First-principles data

Within hybrid DFT (HSE06), N_O in θ-Al2O3 (lowest formation energy configuration for each q) (remark: not checked against measurements) is found to have a formation energy relative to the unstrained crystal at -1.5% hydrostatic volume strain, charge -1, Fermi energy at the valence band edge of 69 meV, a formation energy relative to the unstrained crystal at +1.5% hydrostatic volume strain, charge -1, Fermi energy at the valence band edge of -68 meV, a strain-induced shift in formation energy under -2% in-plane biaxial strain on (001), q = -1, EF = E_VBM of 169 meV, a strain-induced shift in formation energy under +2% in-plane biaxial strain on (001), q = -1, EF = E_VBM of -153 meV, a change in defect formation energy at -1% strain under uniaxial stress along [100], charge state -1, Fermi level at the VBM of 30 meV and a change in defect formation energy at +1% strain under uniaxial stress along [100], charge state -1, Fermi level at the VBM of -29 meV.
Se on N's site in wurtzite AlN in P63mc (in its lowest form at each charge) was studied in hybrid DFT (HSE06) (remark: not checked against measurements), where its ΔEf (q = 0) at a hydrostatic volume change ΔV/V0 = -1.5% equals 361 meV, its ΔEf (q = 0) at a hydrostatic volume change ΔV/V0 = +1.5% equals -354 meV, its ΔE_form (-2% biaxial strain, (001) plane, q = 0) equals 627 meV, its ΔE_form (+2% biaxial strain, (001) plane, q = 0) equals -640 meV, its ΔE_form (-1% strain, uniaxial stress ∥ [100], q = 0, most stable orientation) equals 100 meV and its ΔE_form (+1% strain, uniaxial stress ∥ [100], q = 0, most stable orientation) equals -119 meV.
Within hybrid DFT (HSE06), Se on Si's site in diamond cubic Si in Fd-3m (in its lowest form at each charge) is found to have a ΔEf (q = 0) at a hydrostatic volume change ΔV/V0 = -1.5% of 35 meV, a ΔEf (q = 0) at a hydrostatic volume change ΔV/V0 = +1.5% of -38 meV, a ΔE_form (-2% biaxial strain, (001) plane, q = 0) of 4 meV, a ΔE_form (+2% biaxial strain, (001) plane, q = 0) of -120 meV, a ΔEf (q = 0) at -1% strain under uniaxial stress along [110] of 3 meV and a ΔEf (q = 0) at +1% strain under uniaxial stress along [110] of -29 meV.
Within hybrid DFT (HSE06), a nearest-neighbor F_O–H_i pair in Hf1 O2 in Pca2_1, no. 29 (lowest formation energy configuration for each q) (remark: not checked against measurements) is found to have a ΔEf (q = 0) at a hydrostatic volume change ΔV/V0 = -1.5% of 59 meV, a ΔEf (q = 0) at a hydrostatic volume change ΔV/V0 = +1.5% of -59 meV, a ΔE_form (+2% biaxial strain, (001) plane, q = 0) of -56 meV, a ΔEf (q = 0) at -1% strain under uniaxial stress along [100] of -10 meV and a ΔEf (q = 0) at +1% strain under uniaxial stress along [100] of 7 meV.
A nearest-neighbor B_Si–O_N pair in β-Si3N4 (lowest formation energy configuration for each q) was studied in hybrid DFT (HSE06) (remark: the pair may not be bound; not checked against measurements), where its formation energy relative to the unstrained crystal at -1.5% hydrostatic volume strain, charge -2, Fermi energy at the valence band edge equals -125 meV, its formation energy relative to the unstrained crystal at +1.5% hydrostatic volume strain, charge -2, Fermi energy at the valence band edge equals 111 meV, its strain-induced shift in formation energy under -2% in-plane biaxial strain on (001), q = -2, EF = E_VBM equals -654 meV, its strain-induced shift in formation energy under +2% in-plane biaxial strain on (001), q = -2, EF = E_VBM equals 502 meV, its change in defect formation energy at -1% strain under uniaxial stress along [100] for charge state -2, most favorable orientation, Fermi level at the VBM equals -120 meV and its change in defect formation energy at +1% strain under uniaxial stress along [100] for charge state -2, most favorable orientation, Fermi level at the VBM equals 62 meV.
Within hybrid DFT (HSE06), interstitial H next to interstitial O in bixbyite In2O3 in Ia-3 (in its lowest form at each charge) (remark: not checked against measurements) is found to have a formation energy relative to the unstrained crystal at -1.5% hydrostatic volume strain, charge -1, Fermi energy at the valence band edge of 195 meV, a formation energy relative to the unstrained crystal at +1.5% hydrostatic volume strain, charge -1, Fermi energy at the valence band edge of -192 meV, a ΔEf at -2% biaxial strain in the (001) plane, lowest-energy defect orientation, q = -1, EF = E_VBM of 246 meV, a ΔEf at +2% biaxial strain in the (001) plane, lowest-energy defect orientation, q = -1, EF = E_VBM of -278 meV, a change in defect formation energy at -1% strain under uniaxial stress along [110] for charge state -1, most favorable orientation, Fermi level at the VBM of 6 meV and a change in defect formation energy at +1% strain under uniaxial stress along [110] for charge state -1, most favorable orientation, Fermi level at the VBM of -79 meV.
A nearest-neighbor B_C–Va_C pair in 3C-SiC in F-43m, no. 216 (lowest formation energy configuration for each q) was studied in hybrid DFT (HSE06) (remark: not checked against measurements), where its formation energy relative to the unstrained crystal at -1.5% hydrostatic volume strain, charge -1, Fermi energy at the valence band edge equals 48 meV, its formation energy relative to the unstrained crystal at +1.5% hydrostatic volume strain, charge -1, Fermi energy at the valence band edge equals -59 meV, its ΔEf at -2% biaxial strain in the (001) plane, lowest-energy defect orientation, q = -1, EF = E_VBM equals -641 meV, its ΔEf at +2% biaxial strain in the (001) plane, lowest-energy defect orientation, q = -1, EF = E_VBM equals -543 meV, its change in defect formation energy at -1% strain under uniaxial stress along [110] for charge state -1, most favorable orientation, Fermi level at the VBM equals -215 meV and its change in defect formation energy at +1% strain under uniaxial stress along [110] for charge state -1, most favorable orientation, Fermi level at the VBM equals -156 meV.
F on N's site next to interstitial H in wurtzite GaN in P63mc (in its lowest form at each charge) was studied in hybrid DFT (HSE06) (remark: not checked against measurements), where its formation energy relative to the unstrained crystal at -1.5% hydrostatic volume strain, charge +1, Fermi energy at the valence band edge equals 171 meV, its formation energy relative to the unstrained crystal at +1.5% hydrostatic volume strain, charge +1, Fermi energy at the valence band edge equals -169 meV, its strain-induced shift in formation energy under -2% in-plane biaxial strain on (001), q = +1, EF = E_VBM equals 339 meV, its strain-induced shift in formation energy under +2% in-plane biaxial strain on (001), q = +1, EF = E_VBM equals -257 meV, its change in defect formation energy at -1% strain under uniaxial stress along [100] for charge state +1, most favorable orientation, Fermi level at the VBM equals 40 meV and its change in defect formation energy at +1% strain under uniaxial stress along [100] for charge state +1, most favorable orientation, Fermi level at the VBM equals -69 meV.